[r²SCAN] Ta2WCo9 (R3m): volume = 11.5 Å³/atom